First-principles data

Cu2HfGa (Fm-3m) by r2SCAN -> formation energy from the elements -0.3 eV/atom
Sc3Au2Al7 (R-3m) by r2SCAN -> rigidity modulus 65.2 GPa, elastic modulus 162 GPa, Poisson's ratio σ 0.24, density 5.60 g/cm³, bulk modulus B 105 GPa, universal anisotropy factor AU 0.05